ordered CdSe0.125Te0.875 (P3m1), substitutional phosphorus impurity at the tellurium site (site 1 of 7), on 1 of 21 sublattice sites | vdW-DF3-opt2 | ΔE_sub 1.41 eV
Mn2CoNi5 (P4/mmm), substitutional silver impurity at the manganese site (next to 12 Ni), on 1 of 8 sublattice sites | PBEsol | ΔE_sub 1.47 eV
Mg3Cd3S5Se (Pm), Ag substituting for Mg (site 3 of 3), 1 in 6 | HSE06 (remark: doubtful: it includes the strain energy of another functional's geometry) | ΔE_sub 4.13 eV
α-silver gallium oxide (R-3m), substitutional lead impurity at the gallium site, on 1 of 13 sublattice sites | LDA (remark: doubtful: it includes the strain energy of another functional's geometry) | ΔE_sub 4.19 eV
Y9In3N2 (P-3m1), substitutional phosphorus impurity at the nitrogen site, on 1 of 4 sublattice sites | SevenNet-0 (machine-learned potential) | ΔE_sub 1.34 eV
Ti3Ni4As4 (I-42m), Ge substituting for As (site 2 of 2), 1 in 12 | TM (remark: doubtful: it includes the strain energy of another functional's geometry) | ΔE_sub 0.90 eV
delafossite silver indium oxide, substitutional tellurium impurity at the indium site, on 1 of 7 sublattice sites | PBEsol | ΔE_sub 2.89 eV
Y8SiSe3S4 (R-3m), substitutional iodine impurity at the selenium site, on 1 of 6 sublattice sites | HSE06 | ΔE_sub 2.58 eV
B1 zinc oxide, substitutional zirconium impurity at the zinc site, on 1 of 27 sublattice sites | PBEsol | ΔE_sub -2.24 eV
In3Al3PAs5 (Pm), substitutional silicon impurity at the aluminum site (next to 3 As and 1 P), on 1 of 6 sublattice sites | PBEsol | ΔE_sub 1.59 eV
Ta2Pd3 (I4/mmm), substitutional tungsten impurity at the tantalum site, on 1 of 10 sublattice sites | TM (remark: doubtful: it includes the strain energy of another functional's geometry) | ΔE_sub 0.64 eV
PdNiGa (P4/nmm), substitutional germanium impurity at the gallium site, on 1 of 8 sublattice sites | PBEsol | ΔE_sub -0.25 eV
Sc3Pt7Si4 (P-1), substitutional zirconium impurity at the scandium site (16-fold site), on 1 of 6 sublattice sites | PBEsol | ΔE_sub 0.34 eV
D022 vanadium trialuminide (I4/mmm), substitutional iridium impurity at the vanadium site, on 1 of 9 sublattice sites | PET-MAD-S 1.6 (machine-learned potential) | ΔE_sub -0.13 eV
Hf2Ge (I4/mcm), substitutional arsenic impurity at the germanium site, on 1 of 8 sublattice sites | PET-MAD-S 1.6 (machine-learned potential) | ΔE_sub -0.36 eV
Na2Li2CaBi2 (R-3m), substitutional phosphorus impurity at the bismuth site, on 1 of 8 sublattice sites | LDA (remark: doubtful: it includes the strain energy of another functional's geometry) | ΔE_sub -0.02 eV